First-principles data

## ZrTi<sub>2</sub>SnS<sub>8</sub> (No. 10)
DFT-LDA results
remark: doubtful: it includes the strain energy of another functional's geometry
formation enthalpy: -1.27 eV atom⁻¹

## Cs4GaBr5 (I4)
PET-OMat-S (machine-learned potential) results
formation enthalpy: -1.65 eV atom⁻¹

## YSc<sub>3</sub>Zn<sub>4</sub> (No. 123)
GGA-PBEsol results
formation enthalpy: -0.36 eV atom⁻¹

## LaHTeS (No. 6)
GGA-PBEsol results
formation enthalpy: -1.11 eV atom⁻¹